DFT results

When V_O with added H near the a-SiO2/a-InGaZnO4 interface (model 2) (1.7 Å into the amorphous SiO2 from interface 1) is calculated with r²SCAN (remark: one site in one model; includes a wider rearrangement of the stack; the passivant doesn't stay bonded at the defect; an unsure charge correction; its depth differs with its charge; not checked against measurements), the binding energy (positive if bound) relative to interstitial H 5.0 Å into the amorphous SiO2 (Fermi level at the VBM of amorphous InGaZnO4) is 1.48 eV.